DFT results

NH2NH* → NH2* + NH* on Ru(10-15); harmonic transition-state theory on optB88-vdW//rev-vdW-DF2 (remark: the same calculation in rev-vdW-DF2 missed its lab check on barriers); log10 of the forward rate constant in s⁻¹ (200 °C): 8.7; log10 of the forward rate constant in s⁻¹ (300 °C): 9.6; log10 of the forward rate constant in s⁻¹ (400 °C): 10.2; log10 of the backward rate constant in s⁻¹ (300 °C, per site at unit coverages): -8.7
hydroxylated monoclinic ZrO2(-111), with 4.5 bridging OH per nm², reaction O-H* + Mo(NtBu)2(NMe2)2 → O-Mo(NtBu)(NHtBu)(NMe2)2* (Mo(NtBu)2(NMe2)2 = bis(tert-butylimido)bis(dimethylamido)molybdenum), 1.33 nm² cell, gas at 10 Pa; transition-state theory on rev-vdW-DF2//r2SCAN+rVV10 (remark: this method missed its lab check on sticking probabilities; includes a rearrangement of the surface; the product can fall back, so it assumes a further step that takes 1 s; the product is barely a minimum); log10 of the net rate per site in s⁻¹, ignoring competing reactions (150 °C): -5.7; log10 of the net rate per site in s⁻¹, ignoring competing reactions (250 °C): -8.6; log10 of the net rate per site in s⁻¹, ignoring competing reactions (350 °C): -10.6; log10 of the net rate per site in s⁻¹, ignoring competing reactions (450 °C): -12.1